DFT results

RbScC2O6 (R-3) by r2SCAN → formation energy -2.29 eV atom⁻¹
BaNaAuF6 (C2) by SevenNet-0 (machine-learned potential) → formation energy -2.31 eV atom⁻¹
LiAgAl2Te3Se (Cm) by HSE06 → formation energy -0.73 eV atom⁻¹
InTaSe4 (P2/c) by HSE06 → formation energy -0.59 eV atom⁻¹
CuGeBi (P3m1) by PET-OMat-S (machine-learned potential) → formation energy 0.19 eV atom⁻¹
Li4Se3S (P3m1) by PBEsol → formation energy -0.90 eV atom⁻¹
K4AuCl3 (Pm-3m) by BEEF-vdW → formation energy -1.69 eV atom⁻¹
Si3CSn2 (Imm2) by SCAN (remark: doubtful: it includes the strain energy of another functional's geometry) → formation energy 0.53 eV atom⁻¹
LuSnSbTe4 (R3m) by optB88-vdW (remark: doubtful: it includes the strain energy of another functional's geometry) → formation energy -0.60 eV atom⁻¹
CaScSe2 (P4/mmm) by RPA@r²SCAN → formation energy -1.92 eV atom⁻¹
Al2AsSb (C222) by revTPSS → formation energy -0.25 eV atom⁻¹
Ti2NbGe2Si4 (C222) by optPBE-vdW → formation energy -0.39 eV atom⁻¹
ScNaF4 (P4/mmm) by rev-vdW-DF2 → formation energy -3.61 eV atom⁻¹
Mg2RhAu4 (I4/mmm) by optB86b-vdW → formation energy -0.38 eV atom⁻¹
La3In2 (Immm) by r2SCAN → formation energy -0.55 eV atom⁻¹
MoNi (Pmma) by rVV10 → formation energy -0.02 eV atom⁻¹
NiAu2Zn (P4/mmm) by LDA (remark: doubtful: it includes the strain energy of another functional's geometry) → formation energy -0.15 eV atom⁻¹
PTaO4 (Cm) by SevenNet-l3i5 (machine-learned potential) → formation energy -2.07 eV atom⁻¹
BaTaO3 (Pm-3m) by HSE06 → formation energy -2.93 eV atom⁻¹
Sr2AuAs (R-3m) by HSE06 (remark: doubtful: it includes the strain energy of another functional's geometry) → formation energy -0.97 eV atom⁻¹
Ba2Au4ZnGaIn2 (C222) by vdW-DF3-opt1 (remark: doubtful: it includes the strain energy of another functional's geometry) → formation energy -0.54 eV atom⁻¹
Rb4PbP2 (R-3m) by MACE-MPA-0 (machine-learned potential) → formation energy -0.13 eV atom⁻¹
cubic perovskite CsMgCl3 (Pm-3m) by PET-OMAD-S (machine-learned potential) → formation energy -2.00 eV atom⁻¹
Zn2HfO4 (C2/m) by SevenNet-l3i5+D3(BJ) (machine-learned potential) → formation energy -2.31 eV atom⁻¹
InYAuAg (F-43m) by LDA → formation energy -0.62 eV atom⁻¹
Ba2CaPbTe4 (P2/m) by optPBE-vdW → formation energy -1.47 eV atom⁻¹
BaLaCoSe4 (I4mm) by r2SCAN → formation energy -1.51 eV atom⁻¹
BaNiSi2 (R3m) by mBEEF → formation energy -0.41 eV atom⁻¹
LiYF4 (P4/mmm) by PET-MAD-S 1.6 (machine-learned potential) → formation energy -3.99 eV atom⁻¹
In3GaSe4 (R3m) by LDA (remark: doubtful: it includes the strain energy of another functional's geometry) → formation energy -0.50 eV atom⁻¹
HfZrSn2Se4Te4 (C2/m) by HSE06+D3(BJ) → formation energy -0.73 eV atom⁻¹
Ba3BrCl5 (Amm2) by r2SCAN → formation energy -2.88 eV atom⁻¹